Relaxed structures from a DFT study of Si on As's site next to Zn on Ga's site in GaAs (F-43m)

They can include metastable forms, forms that only their symmetry keeps from distorting, and reference structures, such as a clean host or a free molecule. Many lattices were held, and may come from another functional. Learned potentials proposed many of the starting structures, and made any amorphous part.

A supercell with the defect (220 As, 219 Ga and 1 Si atoms, charge +1), relaxed in r2SCAN:
440
Lattice="8.5021 17.0043 -14.1698 -17.0042 -14.1703 -8.5019 -5.6681 22.6724 5.6679" pbc="T T T"
As -7.12 4.215 -21.29
Ga -8.533 5.67 -19.836
Ga -5.669 8.503 -19.839
Ga -8.503 11.338 -19.837
As -9.921 4.251 -18.411
As -7.085 7.073 -18.433
As -9.919 9.919 -18.421
As -4.252 9.917 -18.421
As -7.085 12.753 -18.421
As -9.919 15.588 -18.421
Ga -11.335 0.002 -17.003
Ga -8.502 2.834 -16.994
Ga -11.342 5.674 -16.997
Ga -5.669 5.667 -17.003
Ga -8.504 8.5 -17.007
Ga -2.834 8.502 -17.004
Ga -11.337 11.338 -17.002
Ga -5.668 11.336 -17.003
Ga -0.001 11.335 -17.004
Ga -8.502 14.171 -17.003
Ga -2.834 14.17 -17.003
Ga -11.336 17.003 -17.003
Ga -5.668 17.005 -17.003
Ga -8.505 19.841 -17
Ga -11.334 22.67 -16.973
As -12.752 -1.416 -15.589
As -9.919 1.417 -15.586
As -12.753 4.25 -15.586
As -7.085 4.251 -15.587
As -9.919 7.084 -15.588
As -4.252 7.084 -15.589
As -12.753 9.919 -15.587
As -7.086 9.915 -15.59
As -1.417 9.919 -15.586
As -9.919 12.753 -15.588
As -4.251 12.753 -15.587
As 1.417 12.753 -15.586
As -12.754 15.587 -15.588
As -7.085 15.587 -15.587
As -1.416 15.588 -15.586
As 4.241 15.587 -15.588
As -9.92 18.421 -15.588
As -4.25 18.421 -15.587
As -12.752 21.245 -15.586
As -7.085 21.255 -15.587
As -9.909 24.088 -15.586
Ga -11.336 -2.834 -14.17
Ga -8.501 0 -14.168
Ga -11.336 2.835 -14.168
Ga -5.668 2.834 -14.168
Ga -14.171 5.669 -14.169
Ga -8.503 5.669 -14.168
Ga -2.834 5.668 -14.17
Ga -11.337 8.503 -14.169
Ga -5.668 8.502 -14.17
Ga 0 8.503 -14.17
Ga -14.17 11.337 -14.169
Ga -8.503 11.336 -14.17
Ga -2.834 11.336 -14.17
Ga 2.837 11.339 -14.172
Ga -11.336 14.17 -14.17
Ga -5.668 14.171 -14.169
Ga -0.001 14.17 -14.17
Ga 5.666 14.169 -14.2
Ga -14.17 17.003 -14.17
Ga -8.501 17.003 -14.169
Ga -2.834 17.005 -14.169
Ga 2.824 17.005 -14.17
Ga -11.329 19.831 -14.163
Ga -5.667 19.837 -14.168
Ga -0.002 19.839 -14.169
Ga -14.14 22.67 -14.167
Ga -8.495 22.666 -14.163
Ga -2.834 22.672 -14.169
Ga -11.333 25.476 -14.167
Ga -5.666 25.506 -14.169
Ga -8.501 28.339 -14.171
As -12.754 -4.252 -12.753
As -9.919 -1.417 -12.753
As -12.752 1.417 -12.753
As -7.085 1.418 -12.753
As -9.919 4.251 -12.753
As -4.252 4.251 -12.754
As -12.754 7.084 -12.752
As -7.086 7.084 -12.754
As -1.417 7.085 -12.753
As -15.587 9.919 -12.753
As -9.919 9.919 -12.753
As -4.251 9.918 -12.753
As 1.42 9.922 -12.753
As -12.753 12.754 -12.752
As -7.085 12.753 -12.754
As -1.417 12.753 -12.753
As 4.263 12.765 -12.753
As -15.587 15.587 -12.752
As -9.92 15.587 -12.754
As -4.25 15.587 -12.753
As 1.417 15.587 -12.752
As 7.12 15.622 -12.787
As -12.755 18.421 -12.754
As -7.085 18.421 -12.754
As -1.416 18.421 -12.752
As 4.241 18.422 -12.753
As -15.587 21.267 -12.765
As -9.919 21.254 -12.752
As -4.251 21.255 -12.753
As 1.416 21.255 -12.755
As 7.084 21.266 -12.753
As -7.085 24.09 -12.753
As -1.417 24.089 -12.753
As 4.25 24.089 -12.754
As -9.93 26.923 -12.765
As -4.251 26.924 -12.752
As 1.417 26.924 -12.754
As -7.086 29.757 -12.753
As -12.751 24.088 -12.743
Ga -14.164 -8.495 -11.342
Ga -11.335 -5.667 -11.336
Ga -14.17 -2.833 -11.336
Ga -8.502 -2.834 -11.336
Ga -11.336 0 -11.335
Ga -5.668 0 -11.336
Ga -14.17 2.834 -11.335
Ga -8.502 2.834 -11.335
Ga -11.336 5.669 -11.335
Ga -5.668 5.668 -11.336
Ga -14.171 8.503 -11.335
Ga -8.502 8.502 -11.335
Ga -2.834 8.502 -11.336
Ga -11.336 11.337 -11.335
Ga -5.668 11.336 -11.335
Ga 0 11.337 -11.336
Ga -14.169 14.171 -11.336
Ga -8.502 14.171 -11.336
Ga -2.834 14.171 -11.336
Ga 2.833 14.172 -11.337
Ga -17.003 17.005 -11.336
Ga -11.336 17.004 -11.335
Ga -5.668 17.004 -11.335
Ga -0.001 17.005 -11.335
Ga 5.666 17.035 -11.334
Ga -14.167 19.841 -11.339
Ga -8.499 19.836 -11.334
Ga -2.834 19.839 -11.335
Ga 2.827 19.845 -11.33
Ga -11.329 22.666 -11.328
Ga -5.667 22.672 -11.334
Ga -0.001 22.673 -11.335
Ga 5.662 22.68 -11.33
Ga -8.505 25.504 -11.339
Ga -2.834 25.507 -11.335
Ga 2.833 25.508 -11.335
Ga -5.668 28.34 -11.335
Ga 0 28.34 -11.336
Ga -2.835 31.174 -11.337
As -15.587 -9.909 -9.92
As -12.754 -7.085 -9.919
As -15.587 -4.252 -9.919
As -9.92 -4.252 -9.919
As -12.753 -1.417 -9.92
As -7.085 -1.417 -9.919
As -15.588 1.417 -9.919
As -9.918 1.417 -9.918
As -4.251 1.418 -9.918
As -12.754 4.25 -9.919
As -7.084 4.251 -9.918
As -1.418 4.251 -9.919
As -15.591 7.085 -9.916
As -9.919 7.085 -9.918
As -4.252 7.084 -9.92
As 1.416 7.085 -9.919
As -12.753 9.919 -9.919
As -7.085 9.919 -9.919
As -1.417 9.918 -9.919
As -15.587 12.753 -9.919
As -9.919 12.753 -9.918
As -4.251 12.753 -9.92
As 1.419 12.754 -9.92
As -12.753 15.587 -9.919
As -7.086 15.587 -9.92
As -1.416 15.587 -9.919
As 4.263 15.587 -9.93
As -15.587 18.424 -9.921
As -9.92 18.421 -9.92
As -4.251 18.421 -9.919
As 1.418 18.42 -9.918
As -12.754 21.255 -9.919
As -7.086 21.255 -9.919
As -1.417 21.255 -9.919
As 4.25 21.255 -9.92
As -9.919 24.09 -9.92
As -4.251 24.09 -9.919
As 1.417 24.089 -9.919
As -7.088 26.923 -9.922
As -1.417 26.924 -9.918
As 4.252 26.924 -9.92
As -4.251 29.758 -9.918
As 1.417 29.758 -9.92
As -1.418 32.591 -9.919
As 4.251 32.591 -9.92
As 1.416 35.415 -9.919
Ga -17.004 -8.492 -8.502
Ga -14.17 -5.667 -8.502
Ga -17.004 -2.833 -8.501
Ga -11.336 -2.834 -8.502
Ga -14.17 0 -8.502
Ga -8.502 0 -8.501
Ga -17.005 2.834 -8.502
Ga -11.336 2.834 -8.501
Ga -5.668 2.834 -8.501
Ga -14.17 5.669 -8.502
Ga -8.502 5.668 -8.501
Ga -2.834 5.669 -8.502
Ga -17.007 8.505 -8.499
Ga -11.336 8.503 -8.502
Ga -5.668 8.502 -8.502
Ga 0.001 8.502 -8.502
Ga -14.169 11.337 -8.503
Ga -8.502 11.337 -8.501
Ga -2.834 11.337 -8.502
Ga 2.834 11.337 -8.502
Ga -17.002 14.172 -8.504
Ga -11.336 14.171 -8.501
Ga -5.668 14.171 -8.502
Ga 0 14.171 -8.502
Ga -14.169 17.005 -8.502
Ga -8.502 17.004 -8.502
Ga -2.834 17.005 -8.502
Ga 2.837 17.007 -8.504
Ga -11.335 19.837 -8.501
Ga -5.668 19.838 -8.502
Ga -0.001 19.839 -8.501
Ga -8.501 22.672 -8.501
Ga -2.834 22.673 -8.501
Ga 2.832 22.675 -8.5
Ga -5.668 25.506 -8.502
Ga 0 25.507 -8.501
Ga -2.834 28.341 -8.502
Ga 2.834 28.341 -8.502
Ga -0.001 31.173 -8.502
Ga 2.835 33.999 -8.502
As -12.765 -9.931 -7.085
As -15.587 -7.085 -7.084
As -9.923 -7.089 -7.086
As -18.421 -4.251 -7.085
As -12.753 -4.252 -7.085
As -15.587 -1.416 -7.084
As -9.919 -1.417 -7.086
As -18.422 1.419 -7.084
As -12.754 1.417 -7.086
As -7.082 1.417 -7.082
As -15.59 4.251 -7.085
As -9.919 4.251 -7.085
As -4.25 4.25 -7.083
As -18.433 7.085 -7.073
As -12.754 7.084 -7.085
As -7.085 7.084 -7.084
As -1.417 7.082 -7.083
As -15.587 9.919 -7.086
As -9.919 9.919 -7.085
As -4.251 9.919 -7.085
As 1.416 9.919 -7.085
As -18.422 12.754 -7.086
As -12.753 12.753 -7.085
As -7.085 12.753 -7.084
As -1.416 12.753 -7.086
As -15.588 15.587 -7.085
As -9.919 15.587 -7.084
As -4.251 15.587 -7.086
As 1.421 15.588 -7.088
As -12.754 18.421 -7.084
As -7.086 18.421 -7.086
As -1.417 18.421 -7.085
As -9.919 21.255 -7.085
As -4.252 21.255 -7.085
As 1.417 21.254 -7.084
As -7.085 24.09 -7.086
As -1.417 24.09 -7.085
As -4.251 26.924 -7.085
As 1.417 26.924 -7.085
As -1.417 29.758 -7.084
As 1.416 32.591 -7.086
Ga -11.336 -5.669 -5.668
Ga -14.17 -2.834 -5.668
Ga -8.503 -2.834 -5.669
Ga -17.004 0 -5.667
Ga -11.336 0 -5.668
Ga -5.665 -0.002 -5.665
Ga -19.84 2.833 -5.666
Ga -14.171 2.834 -5.668
Ga -8.502 2.834 -5.668
Ga -2.833 2.833 -5.669
Ga -17.003 5.67 -5.667
Ga -11.336 5.668 -5.668
Ga -5.668 5.669 -5.668
Ga 0.002 5.666 -5.665
Ga -19.837 8.532 -5.669
Ga -14.169 8.503 -5.668
Ga -8.502 8.502 -5.668
Ga -2.834 8.502 -5.668
Ga 2.835 8.504 -5.669
Ga -16.997 11.342 -5.674
Ga -11.336 11.337 -5.668
Ga -5.668 11.337 -5.668
Ga 0 11.337 -5.668
Ga -14.169 14.171 -5.669
Ga -8.502 14.17 -5.668
Ga -2.834 14.171 -5.668
Ga 2.834 14.171 -5.668
Ga -11.336 17.004 -5.668
Ga -5.668 17.005 -5.668
Ga 0 17.005 -5.668
Ga -8.502 19.838 -5.668
Ga -2.834 19.839 -5.668
Ga -5.668 22.672 -5.668
Ga 0 22.673 -5.668
Ga -8.502 25.506 -5.668
Ga -2.834 25.507 -5.668
Ga -5.668 28.34 -5.668
Ga 0.001 28.341 -5.668
Ga -2.834 31.175 -5.668
Ga 0.001 34.008 -5.669
As -9.919 -4.251 -4.251
As -12.753 -1.416 -4.251
As -7.085 -1.416 -4.252
As -15.59 1.42 -4.25
As -9.919 1.417 -4.252
As -7.084 4.25 -4.251
As -18.433 4.262 -4.251
As -12.754 4.25 -4.252
As -15.587 7.084 -4.251
As -9.919 7.084 -4.251
As 1.416 7.085 -4.252
As -18.411 9.92 -4.251
As -12.754 9.919 -4.252
As -7.085 9.919 -4.251
As -1.417 9.919 -4.251
As -15.588 12.753 -4.251
As -9.919 12.753 -4.251
As 1.417 12.753 -4.252
As -12.754 15.587 -4.251
As -7.084 15.587 -4.25
As -1.417 15.587 -4.252
As -9.919 18.421 -4.25
As -4.251 18.421 -4.252
As 1.417 18.421 -4.251
As -7.085 21.255 -4.251
As -1.417 21.254 -4.251
As -4.251 24.09 -4.251
As -1.417 26.923 -4.251
As -1.416 32.593 -4.251
As -4.239 1.417 -4.24
As -1.417 4.239 -4.239
As -21.29 7.118 -4.216
As -4.251 7.083 -4.25
As -4.25 12.754 -4.25
Ga -19.837 11.338 -2.864
Ga -5.675 -2.84 -2.84
Ga -8.504 0 -2.834
Ga -2.836 -0.029 -2.836
Ga -11.336 2.834 -2.834
Ga -5.669 2.833 -2.833
Ga 0.029 2.837 -2.836
Ga -14.169 5.667 -2.833
Ga -8.502 5.668 -2.834
Ga -2.833 5.67 -2.833
Ga -16.995 8.502 -2.833
Ga -11.336 8.502 -2.834
Ga -5.668 8.502 -2.833
Ga 0 8.504 -2.835
Ga -14.169 11.337 -2.835
Ga -8.502 11.337 -2.834
Ga -2.834 11.337 -2.834
Ga -17.007 14.167 -2.837
Ga -11.336 14.17 -2.834
Ga -5.669 14.171 -2.833
Ga 0 14.171 -2.834
Ga -14.17 17.004 -2.835
Ga -8.503 17.003 -2.835
Ga -2.835 17.005 -2.834
Ga -11.337 19.838 -2.835
Ga -5.669 19.838 -2.835
Ga 0 19.839 -2.834
Ga -8.503 22.672 -2.835
Ga -2.833 22.673 -2.835
Ga -5.668 25.507 -2.836
Ga 0.001 25.507 -2.835
Ga -2.833 28.341 -2.835
As -7.086 1.417 -1.418
As -1.382 1.382 -1.382
As -4.24 4.239 -1.417
As -9.919 4.25 -1.418
As -12.754 7.085 -1.417
As -7.083 7.082 -1.417
As -1.418 7.085 -1.417
As -15.586 9.92 -1.416
As -9.919 9.919 -1.418
As -4.251 9.919 -1.417
As -12.754 12.753 -1.417
As -7.084 12.753 -1.417
As -1.417 12.754 -1.416
As -9.919 15.587 -1.417
As -4.251 15.59 -1.413
As -12.754 18.421 -1.417
As -7.085 18.421 -1.417
As -1.418 18.422 -1.416
As -9.919 21.256 -1.417
As -4.251 21.255 -1.417
As -7.085 24.09 -1.417
As -1.417 24.089 -1.418
As -4.252 26.924 -1.418
As -1.418 29.757 -1.418
Si 0 0 0
Ga -2.837 2.837 0.03
Ga -5.665 5.666 0.003
Ga -8.502 8.502 0.001
Ga -2.835 8.504 0.001
Ga -11.336 11.336 0
Ga -5.668 11.337 0
Ga -14.171 14.17 -0.001
Ga -8.503 14.17 -0.001
Ga -2.834 14.171 0.001
Ga -11.338 17.002 -0.002
Ga -5.671 17.008 0.003
Ga -8.508 19.833 -0.007
Ga -2.835 19.84 -0.001
Ga -5.668 22.673 -0.01
Ga -2.828 25.513 -0.007
As -9.919 12.753 1.416
As -4.25 12.754 1.417
As -12.754 15.587 1.416
As -7.085 15.587 1.417
As -9.92 18.42 1.416
As -4.251 18.432 1.429
As -7.086 21.255 1.407
As -4.25 24.09 1.407
Ga -2.834 11.337 2.834
Ga -5.669 14.169 2.834
Ga -8.508 16.998 2.828
Ga -5.699 19.837 2.832

A supercell with the defect (220 As, 219 Ga and 1 Zn atoms, charge -1), relaxed in r2SCAN:
440
Lattice="8.5021 17.0043 -14.1698 -17.0042 -14.1703 -8.5019 -5.6681 22.6724 5.6679" pbc="T T T"
As -7.085 4.252 -21.254
Ga -8.502 5.668 -19.838
Ga -5.668 8.503 -19.838
Ga -8.505 11.339 -19.84
As -9.92 4.251 -18.422
As -7.086 7.085 -18.421
As -9.92 9.919 -18.421
As -4.252 9.919 -18.42
As -7.085 12.753 -18.421
As -9.919 15.587 -18.422
Ga -11.336 0 -17.003
Ga -8.502 2.834 -17.004
Ga -11.337 5.668 -17.004
Ga -5.668 5.668 -17.004
Ga -8.502 8.503 -17.004
Ga -2.834 8.502 -17.003
Ga -11.337 11.338 -17.005
Ga -5.669 11.337 -17.004
Ga 0.001 11.335 -17.005
Ga -8.503 14.172 -17.005
Ga -2.834 14.171 -17.004
Ga -11.337 17.005 -17.005
Ga -5.668 17.006 -17.003
Ga -8.502 19.839 -17.003
Ga -11.336 22.672 -17.004
As -12.753 -1.417 -15.587
As -9.919 1.418 -15.586
As -12.752 4.251 -15.586
As -7.086 4.251 -15.588
As -9.92 7.085 -15.588
As -4.252 7.084 -15.587
As -12.753 9.919 -15.587
As -7.086 9.918 -15.587
As -1.417 9.919 -15.586
As -9.919 12.753 -15.588
As -4.251 12.753 -15.587
As 1.417 12.753 -15.587
As -12.754 15.587 -15.588
As -7.084 15.587 -15.587
As -1.417 15.588 -15.586
As 4.251 15.587 -15.588
As -9.92 18.42 -15.587
As -4.25 18.421 -15.586
As -12.754 21.255 -15.587
As -7.086 21.254 -15.586
As -9.919 24.09 -15.587
Ga -11.336 -2.834 -14.17
Ga -8.502 0 -14.169
Ga -11.336 2.834 -14.169
Ga -5.668 2.834 -14.17
Ga -14.172 5.667 -14.168
Ga -8.503 5.668 -14.17
Ga -2.834 5.668 -14.169
Ga -11.337 8.502 -14.17
Ga -5.668 8.502 -14.17
Ga 0 8.502 -14.169
Ga -14.17 11.337 -14.169
Ga -8.502 11.337 -14.169
Ga -2.834 11.336 -14.169
Ga 2.835 11.335 -14.171
Ga -11.336 14.171 -14.17
Ga -5.668 14.171 -14.169
Ga 0.001 14.17 -14.17
Ga 5.669 14.169 -14.171
Ga -14.171 17.005 -14.17
Ga -8.502 17.005 -14.169
Ga -2.834 17.005 -14.169
Ga 2.834 17.004 -14.17
Ga -11.336 19.839 -14.17
Ga -5.668 19.839 -14.169
Ga -0.001 19.839 -14.17
Ga -14.17 22.672 -14.17
Ga -8.502 22.673 -14.169
Ga -2.834 22.672 -14.17
Ga -11.336 25.507 -14.17
Ga -5.668 25.507 -14.169
Ga -8.501 28.341 -14.169
As -12.754 -4.252 -12.753
As -9.919 -1.417 -12.753
As -12.752 1.417 -12.753
As -7.085 1.418 -12.752
As -9.918 4.251 -12.752
As -4.252 4.251 -12.754
As -12.753 7.084 -12.753
As -7.086 7.084 -12.754
As -1.418 7.085 -12.753
As -15.587 9.919 -12.753
As -9.919 9.919 -12.753
As -4.252 9.918 -12.753
As 1.417 9.919 -12.752
As -12.753 12.753 -12.752
As -7.085 12.753 -12.754
As -1.417 12.754 -12.753
As 4.251 12.753 -12.753
As -15.587 15.587 -12.752
As -9.92 15.587 -12.754
As -4.25 15.587 -12.753
As 1.418 15.588 -12.752
As 7.085 15.588 -12.754
As -12.754 18.421 -12.754
As -7.085 18.421 -12.753
As -1.416 18.421 -12.752
As 4.25 18.421 -12.754
As -15.587 21.255 -12.753
As -9.92 21.255 -12.753
As -4.251 21.255 -12.752
As 1.417 21.254 -12.754
As 7.085 21.255 -12.753
As -12.753 24.09 -12.754
As -7.085 24.09 -12.753
As -1.417 24.088 -12.753
As 4.251 24.09 -12.754
As -9.919 26.924 -12.753
As -4.252 26.924 -12.752
As -7.085 29.757 -12.752
As 1.418 26.919 -12.749
Ga -14.17 -8.502 -11.337
Ga -11.336 -5.668 -11.336
Ga -14.172 -2.833 -11.337
Ga -8.502 -2.834 -11.336
Ga -11.336 0.001 -11.336
Ga -5.668 0 -11.336
Ga -14.172 2.833 -11.335
Ga -8.502 2.835 -11.335
Ga -11.336 5.669 -11.335
Ga -5.668 5.668 -11.336
Ga -14.17 8.503 -11.334
Ga -8.502 8.503 -11.335
Ga -2.833 8.502 -11.336
Ga -11.335 11.338 -11.334
Ga -5.668 11.337 -11.334
Ga 0 11.336 -11.335
Ga -14.17 14.171 -11.335
Ga -8.502 14.171 -11.334
Ga -2.834 14.17 -11.334
Ga 2.835 14.17 -11.336
Ga -17.004 17.004 -11.336
Ga -11.337 17.005 -11.336
Ga -5.669 17.004 -11.334
Ga -0.001 17.004 -11.334
Ga 5.668 17.004 -11.336
Ga -14.17 19.838 -11.336
Ga -8.502 19.838 -11.335
Ga -2.835 19.838 -11.334
Ga 2.833 19.838 -11.336
Ga -11.336 22.672 -11.336
Ga -5.669 22.673 -11.336
Ga -0.001 22.672 -11.336
Ga 5.667 22.674 -11.337
Ga -8.502 25.507 -11.336
Ga -2.834 25.507 -11.336
Ga 2.831 25.506 -11.335
Ga -5.667 28.341 -11.335
Ga -0.001 28.34 -11.339
Ga -2.835 31.172 -11.335
As -15.586 -9.919 -9.918
As -12.754 -7.086 -9.92
As -15.588 -4.251 -9.919
As -9.92 -4.252 -9.919
As -12.753 -1.417 -9.92
As -7.087 -1.415 -9.919
As -15.589 1.416 -9.92
As -9.919 1.418 -9.919
As -4.251 1.418 -9.918
As -12.753 4.25 -9.92
As -7.085 4.251 -9.918
As -1.418 4.251 -9.92
As -15.586 7.086 -9.919
As -9.92 7.085 -9.918
As -4.252 7.083 -9.922
As 1.417 7.084 -9.919
As -12.753 9.919 -9.919
As -7.086 9.919 -9.919
As -1.417 9.918 -9.92
As -15.587 12.753 -9.919
As -9.918 12.753 -9.918
As -4.251 12.754 -9.919
As 1.419 12.754 -9.921
As -12.754 15.587 -9.92
As -7.085 15.586 -9.919
As -1.417 15.588 -9.918
As 4.252 15.588 -9.918
As -15.588 18.421 -9.918
As -9.92 18.421 -9.921
As -4.251 18.42 -9.919
As 1.418 18.421 -9.918
As -12.753 21.255 -9.919
As -7.086 21.256 -9.921
As -1.417 21.254 -9.918
As 4.251 21.255 -9.92
As -9.919 24.09 -9.92
As -4.251 24.09 -9.919
As 1.417 24.087 -9.917
As -7.085 26.924 -9.919
As -1.417 26.924 -9.917
As 4.252 26.924 -9.921
As -4.252 29.757 -9.916
As 1.417 29.758 -9.921
As -1.417 32.591 -9.921
As 4.25 32.591 -9.92
As 1.416 35.425 -9.92
Ga -17.006 -8.501 -8.503
Ga -14.172 -5.667 -8.503
Ga -17.012 -2.827 -8.509
Ga -11.336 -2.834 -8.502
Ga -14.172 0.001 -8.503
Ga -8.502 0.001 -8.502
Ga -17.007 2.835 -8.501
Ga -11.336 2.834 -8.502
Ga -5.667 2.835 -8.501
Ga -14.17 5.668 -8.502
Ga -8.501 5.669 -8.5
Ga -2.834 5.668 -8.502
Ga -17.004 8.502 -8.501
Ga -11.334 8.505 -8.499
Ga -5.666 8.501 -8.503
Ga 0 8.502 -8.502
Ga -14.169 11.337 -8.501
Ga -8.496 11.343 -8.494
Ga -2.833 11.336 -8.5
Ga 2.834 11.336 -8.502
Ga -17.004 14.17 -8.502
Ga -11.336 14.173 -8.502
Ga -5.668 14.171 -8.492
Ga 0.001 14.168 -8.502
Ga -14.17 17.005 -8.501
Ga -8.503 17.005 -8.499
Ga -2.841 16.998 -8.494
Ga 2.833 17.004 -8.5
Ga -11.336 19.838 -8.502
Ga -5.67 19.839 -8.502
Ga -0.002 19.837 -8.499
Ga -8.502 22.672 -8.502
Ga -2.835 22.672 -8.501
Ga 2.833 22.672 -8.501
Ga -5.668 25.507 -8.502
Ga 0 25.507 -8.501
Ga -2.833 28.341 -8.501
Ga 2.833 28.342 -8.504
Ga 0 31.174 -8.504
Ga 2.835 34.008 -8.504
As -12.753 -9.919 -7.084
As -15.588 -7.085 -7.084
As -9.92 -7.086 -7.086
As -12.753 -4.251 -7.085
As -18.422 -4.25 -7.086
As -15.588 -1.417 -7.085
As -9.919 -1.417 -7.086
As -18.416 1.415 -7.079
As -12.754 1.417 -7.086
As -7.085 1.417 -7.085
As -15.587 4.251 -7.086
As -9.92 4.25 -7.085
As -4.251 4.251 -7.084
As -18.421 7.086 -7.085
As -12.753 7.084 -7.085
As -7.086 7.085 -7.084
As -1.418 7.083 -7.087
As -15.587 9.919 -7.086
As -9.918 9.92 -7.085
As -4.252 9.913 -7.091
As 1.418 9.918 -7.086
As -18.422 12.753 -7.086
As -12.752 12.753 -7.085
As -7.083 12.755 -7.075
As -1.412 12.755 -7.091
As -15.588 15.587 -7.085
As -9.923 15.586 -7.09
As -4.253 15.586 -7.075
As 1.417 15.588 -7.085
As -12.755 18.421 -7.085
As -7.085 18.425 -7.091
As -1.418 18.42 -7.085
As -9.919 21.256 -7.085
As -4.251 21.254 -7.085
As 1.417 21.254 -7.084
As -7.085 24.09 -7.086
As -1.417 24.09 -7.085
As -4.251 26.924 -7.085
As 1.418 26.924 -7.084
As -1.416 29.758 -7.084
As 1.416 32.591 -7.086
Ga -11.336 -5.668 -5.668
Ga -14.171 -2.832 -5.669
Ga -8.501 -2.835 -5.669
Ga -17.003 0.003 -5.667
Ga -11.336 0 -5.668
Ga -5.667 0 -5.669
Ga -19.837 2.835 -5.67
Ga -14.171 2.835 -5.668
Ga -8.502 2.834 -5.668
Ga -2.833 2.834 -5.667
Ga -17.005 5.668 -5.668
Ga -11.335 5.669 -5.667
Ga -5.667 5.67 -5.667
Ga -0.001 5.668 -5.669
Ga -19.838 8.502 -5.668
Ga -14.169 8.503 -5.667
Ga -8.496 8.509 -5.661
Ga -2.833 8.504 -5.669
Ga 2.834 8.502 -5.668
Ga -17.004 11.337 -5.668
Ga -11.329 11.342 -5.662
Ga -5.64 11.348 -5.656
Ga -0.003 11.336 -5.669
Ga -2.846 14.142 -5.656
Ga -14.168 14.171 -5.667
Ga -8.489 14.198 -5.655
Ga 2.833 14.17 -5.667
Ga -11.333 17.005 -5.668
Ga -5.696 16.992 -5.656
Ga -0.008 16.998 -5.662
Ga -8.503 19.835 -5.669
Ga -2.84 19.831 -5.662
Ga -5.669 22.671 -5.667
Ga -0.001 22.672 -5.667
Ga -8.502 25.506 -5.668
Ga -2.834 25.506 -5.668
Ga -5.668 28.34 -5.668
Ga 0 28.341 -5.667
Ga -2.834 31.174 -5.668
Ga 0 34.008 -5.668
As -9.919 -4.251 -4.251
As -12.753 -1.417 -4.25
As -7.085 -1.417 -4.252
As -9.92 1.417 -4.252
As -4.251 1.417 -4.251
As -12.754 4.25 -4.252
As -7.086 4.25 -4.251
As -15.587 7.085 -4.251
As -9.919 7.085 -4.252
As -4.252 7.086 -4.25
As 1.418 7.083 -4.252
As -18.421 9.92 -4.25
As -12.753 9.919 -4.253
As -7.084 9.929 -4.251
As -1.412 9.914 -4.251
As -15.588 12.753 -4.252
As -9.909 12.754 -4.25
As 1.416 12.754 -4.252
As -12.753 15.586 -4.251
As -1.427 15.586 -4.251
As -4.253 18.411 -4.251
As 1.416 18.42 -4.252
As -7.085 21.254 -4.251
As -1.418 21.254 -4.252
As -4.251 24.09 -4.252
As -1.416 26.924 -4.251
As -1.417 32.591 -4.25
As -15.585 1.417 -4.248
As -18.421 4.251 -4.249
As -1.416 4.251 -4.25
As -21.255 7.087 -4.249
As -4.26 12.763 -4.242
As -7.075 15.576 -4.24
As -9.924 18.425 -4.249
Ga -2.847 11.349 -2.863
Ga -8.489 16.992 -2.862
Ga -5.666 -2.836 -2.836
Ga -8.502 0 -2.835
Ga -2.833 -0.001 -2.835
Ga -11.337 2.835 -2.834
Ga -5.668 2.834 -2.834
Ga 0.001 2.835 -2.834
Ga -14.171 5.668 -2.834
Ga -8.501 5.67 -2.833
Ga -2.835 5.67 -2.834
Ga -17.004 8.503 -2.833
Ga -11.337 8.502 -2.832
Ga -5.669 8.512 -2.834
Ga 0 8.502 -2.837
Ga -19.838 11.337 -2.833
Ga -14.169 11.337 -2.834
Ga -8.49 11.348 -2.806
Ga -17.004 14.171 -2.834
Ga -11.326 14.17 -2.834
Zn -5.667 14.17 -2.831
Ga -0.01 14.171 -2.835
Ga -14.168 17.004 -2.835
Ga -2.846 16.993 -2.806
Ga -11.336 19.839 -2.836
Ga -5.668 19.828 -2.834
Ga 0.001 19.839 -2.832
Ga -8.501 22.671 -2.834
Ga -2.834 22.671 -2.833
Ga -5.668 25.506 -2.834
Ga 0 25.507 -2.834
Ga -2.834 28.34 -2.834
As -7.086 1.417 -1.418
As -1.417 1.417 -1.417
As -9.92 4.25 -1.419
As -4.251 4.25 -1.417
As -12.755 7.083 -1.417
As -7.085 7.085 -1.418
As -1.418 7.086 -1.416
As -15.587 9.92 -1.417
As -9.924 9.914 -1.419
As -4.253 9.929 -1.419
As -12.753 12.754 -1.419
As -7.077 12.762 -1.427
As -1.428 12.755 -1.419
As -9.91 15.586 -1.419
As -4.259 15.579 -1.426
As -12.753 18.42 -1.416
As -7.084 18.41 -1.417
As -1.413 18.426 -1.419
As -9.919 21.255 -1.416
As -4.252 21.255 -1.418
As -7.085 24.09 -1.416
As -1.417 24.09 -1.418
As -4.252 26.923 -1.418
As -1.417 29.757 -1.417
Ga 0.001 0.001 0
Ga -2.834 2.834 0
Ga -5.669 5.67 -0.001
Ga -8.503 8.505 0.001
Ga -2.841 8.51 -0.007
Ga -11.334 11.336 0
Ga -5.697 11.349 -0.013
Ga -8.491 14.142 -0.012
Ga -14.169 14.17 -0.001
Ga -2.846 14.199 -0.012
Ga -11.329 16.998 -0.006
Ga -5.64 16.993 -0.011
Ga -8.496 19.831 -0.006
Ga -2.833 19.836 0.001
Ga -5.667 22.671 0
Ga -2.834 25.506 0
As -9.925 12.754 1.421
As -4.253 12.755 1.405
As -12.754 15.587 1.415
As -7.085 15.586 1.406
As -9.919 18.42 1.416
As -4.252 18.426 1.422
As -7.086 21.255 1.417
As -4.251 24.09 1.418
Ga -2.841 11.344 2.826
Ga -5.668 14.171 2.824
Ga -8.496 16.998 2.827
Ga -5.666 19.839 2.835
